Calculated properties

[r2SCAN+rVV10] Si(100)-(2×1), with one F on each dimer atom, etch step F2(g) → F (on a further Si) + F (on a further Si and its neighbour Si), with the surface's Si-Si parted (the first reaction of F2 near the C-Si dimer bond of (*Si)2(*SiF)CF; C in place of the reacting Si atom), 1.18 nm² cell: F-F distance at the transition state (a bond that the reaction breaks) = 1.43 Å
[r2SCAN+rVV10] Si0.5Ge0.5(100)-(2×1), with one F on each dimer atom, etch step F2(g) → F (on a further Ge) + F (on its neighbour Ge and a further Ge), with the surface's Ge-Ge parted (the first reaction of F2 near the Si-Ge back bond of (*Ge)2SiF2; once the site has reacted with 1 F2), at a site where one Ge atom starts bonded to Si at 2.37, Ge at 2.43, Ge at 2.44, Ge at 2.44 Å, 1.22 nm² cell (remark: one random arrangement of the alloy): F-F distance at the transition state (a bond that the reaction breaks) = 1.42 Å, lower bound on the transition state's imaginary frequency = 80 cm-1